Calculated properties

Within r2SCAN, the (210) surface of In3SeS3 [I-43m] is found to have a work function of 4.58 eV.

The (101) face of tetragonal Ti2Ni2Sn [P42/mnm] (another cut, no spin) was studied in r2SCAN, where its work function equals 4.25 eV.

Within r2SCAN, the (221) surface of Li3Hg [Pm-3m] is found to have a work function of 2.99 eV.

The (101) face of tetragonal NaZrSe2 [I41/amd] was studied in r2SCAN, where its work function equals 3.04 eV.